Calculated properties

Q: What does r2SCAN give for Ca2Pt4Sn3Bi (space group P-4m2)?
A: The CIELAB lightness is 80, the redness (a*) is -1, the CIELAB b* is 16 and the C* is 16.

Task: estimate the r2SCAN+rVV10 shifted to the HSE06 gap result for C4H10CaN8O6 (space group P-1, No. 2).
Answer: real part of the refractive index at 589 nm with the electric field 29° off the a axis 1.51, refractive index at 589 nm at 49° to the c axis 1.80 and refractive index at 589 nm at 45° to the c axis 2.17

Task: estimate the r2SCAN result for YRuGa (space group Pnma).
Answer: first-neighbor distance r(Ru–Ga) 2.55 Å and first-neighbor distance r(Y–Ru) 2.91 Å

Q: What does r2SCAN give for EuIrTlH6 (space group F-43m, No. 216)?
A: The net magnetization is 0.78 μ_B/atom.

Task: estimate the r2SCAN result for Ag5Sb (space group C2/m, No. 12).
Answer: density of states at the Fermi energy 0.31 per eV per atom

Q: What does r2SCAN give for C6H10N4O4 (space group P-1, No. 2)?
A: The r2SCAN gap without SOC is 1.75 eV.

Q: What does r2SCAN give for Mn20Si12C (space group P2/m, No. 10)?
A: The plasma frequency is 2.56 eV, the RMS Fermi velocity is 2.60 ×10⁵ m/s, the figure of merit ρ0λ is 22.9 ×10⁻¹⁶ Ω m², the minimum plasma frequency is 2.10 eV, the ωp,max is 3.17 eV and the resistivity–mean free path product along the best axis is 15.1 ×10⁻¹⁶ Ω m².

Task: estimate the r2SCAN+rVV10 result for Cs2PaI5Cl (space group I4mm, No. 107).
Answer: zz component of the Cs electric-field-gradient tensor in its principal axis system 1.36 ×10²¹ V/m², asymmetry parameter η of the Cs EFG tensor 0.12, Cs quadrupolar coupling constant CQ (absolute value) 0.113 MHz, highest pure quadrupole resonance frequency of cesium 0.024 MHz, zz component of the Cl electric-field-gradient tensor in its principal axis system 0.91 ×10²¹ V/m² and asymmetry parameter η of the Cl EFG tensor 0.00

Task: estimate the r2SCAN result for the Mössbauer signal from 193Ir nuclei in MgIrTlH6 (space group P312, No. 149).
Answer: Ir Mössbauer isomer shift with respect to iridium metal 0.40 mm/s

Task: estimate the r2SCAN result for KCa3SbO6 (space group R-3c).
Answer: E_f -2.50 eV per atom

Task: estimate the r2SCAN result for ZrAsO4 (space group Cm).
Answer: DOS effective mass md* of the conduction band 2.3 m₀, electron effective density of states (Nc) at 300 K 8.5e+19 per cm³, gap to the next-higher conduction band 0.44 eV, hole effective mass 3.9 m₀, density-of-states mass md* for holes 6.9 m₀ and effective valence band density of states (300 K) 4.5e+20 per cm³

Q: What does r2SCAN+rVV10 give for CsUSe2 (space group R-3m, No. 166)?
A: The first-neighbor distance r(U–Se) is 2.96 Å and the first-neighbor distance r(Cs–Se) is 3.58 Å.